* Si(100)-(2×1) with one OH and one H coadsorbed on each dimer in a non-alternating arrangement along the row, surface Si atom (bonded to 2 Si, and to N and F of the adsorbate; 2.9 Å below the adsorbate-free surface's top heavy atom) beside reacted NF3 (split into N (on Si) and 3 × F (on Si)), surface concentration Γ = 0.85 nm⁻²: r2SCAN on r2SCAN+rVV10 geometries (remark: other products may be lower) atoms-in-molecules (AIM) charge on Si in the ground state 1.22 e, net Bader charge of the core-ionized silicon atom, core-hole charge included 0.63 e
* α-cristobalite SiO2(101) with 4.9 single silanols per nm², Si atom (in a molecule with no bond to the surface; bonded to N and 3 C) of intact adsorbed SiMe3(NEt2), coverage 0.61 per nm²: r2SCAN on r2SCAN+rVV10 geometries atoms-in-molecules (AIM) charge on Si in the ground state 2.85 e, net Bader charge of the core-ionized silicon atom, core-hole charge included 2.06 e, adsorbate Bader electron gain in the core-hole state (overstates charge transfer) 0.07